{"formula": "rhombohedral AgCo", "sg": "R-3m", "case": "(11-20) surface plane, 6.8 Å thin film", "xc": "WC", "WF [eV]": 4.1}
{"formula": "rutile vanadium(IV) oxide", "sg": "P4_2/mnm", "case": "(100) surface plane, 4.6 Å thin film", "xc": "PBE", "WF [eV]": 5.5, "experiment": "VO2 (P21/c): work function = 4.81 eV"}
{"formula": "rhombohedral AlGaSbAs", "sg": "R3m", "case": "(11-20) surface plane, 6.3 Å thin film", "xc": "PBEsol", "WF [eV]": 5.0}
{"formula": "Cu3Au-type Rh3Hf", "case": "(111) surface plane, 9.0 Å thin film", "xc": "PBEsol", "WF [eV]": 4.7}
{"formula": "YAuPb", "sg": "F-43m", "case": "(110) surface, 7.1 Å film", "xc": "r2SCAN", "WF [eV]": 4.1}
{"formula": "ditantalum carbide (Ta2C)", "case": "slab cut parallel to the (10-10) plane, thickness ≈ 8 Å, Nb substituted for the outermost Ta", "xc": "PBEsol", "WF [eV]": 3.3}
{"formula": "CeLaAl2Si2", "sg": "Imm2", "case": "(010) surface, 4.3 Å film", "xc": "PBE", "WF [eV]": 3.1}
{"formula": "cubic aluminium (Al)", "sg": "Fm-3m", "case": "(311) surface plane, 10.9 Å thin film", "xc": "WC", "WF [eV]": 4.3, "experiment": "Al (Fm-3m): work function = 4.2 eV (approximate)"}